Calculated properties

The F(O)–F(O) pair in monoclinic ZrO2 (charge +1, spin 1/2, on the O site with 3 Zr at a mean 2.09 Å and the O site with 3 Zr at a mean 2.09 Å, about C1 symmetry, nucleus: Zr with 7 O at 2.07 to 2.27 Å, 3.28 Å from the atom with the most spin) was studied in DD-PBE0 on HSE06 geometries (remark: hardly checked against measurements for such a metal; the orbital term is left out, and may be large; the isotropic part lacks core polarization), where its ⁹¹Zr anisotropic hyperfine coupling constant b (A∥ = a + 2b) equals -4.51 MHz.